Simulation summary

According to hybrid DFT (HSE06), B on C's site near the interface of SiO2 on the polar faces of 4H-SiC (1.3 Å into the 4H-SiC from interface 1, the Si face, (0001), of 4H-SiC against SiO2, at a site bonded to 4 Si) (remark: one site in one model; one charge is only metastable; includes a wider rearrangement of the stack; this method missed its lab check; includes rebonding) has a vertical (+1 → 0) level relative to the valence band maximum of 4H-SiC of 2.32 eV, an E_relax after vertical transition (+1 → 0) of 3.16 eV and a ΔQ (+1/0) of 14.3 amu^½ Å.